Calculated properties

Formula  Case  Functional  Remark  IS energy referenced to the separated reactants, neutral dangling bond and gas-phase HF [eV]
Si2N2O on Si(001)  Si dangling bond (backed by three Si, a centre of the Pb family) near the interface, 0.8 Å into the Si from interface 1, total charge 0, reaction: Si• + HF → Si-F + H  HISS  one path at one site in one model; the released atom ends up bonded, not free; an end point may not be fully relaxed; the path dips below its start; not checked against measurements  0.41